Computed values

DFT (LDA) predicts that the (100) surface of NaFeAs (space group P4/nmm) (9.7 Å film) (remark: doubtful) has a mean density of states in a window of roughly ±0.2 eV centred on EF of 0.912 states/eV per atom.